Simulation summary

- lead tin selenide PbSnSe2 (Pmmn): r2SCAN (remark: without LO-TO splitting) ω_max(Γ) 139 cm^-1
- gallium aluminum antimonide GaAl4Sb5 (I-4): MACE-MPA-0 (machine-learned potential) (remark: without LO-TO splitting) ω_max(Γ) 281 cm^-1